Simulation summary

[WC] palladium, (10-10) thin film, ≈9 Å thick, Pd → Ni substitution at the outermost Pd sites: calculated band gap Eg = 0.00 eV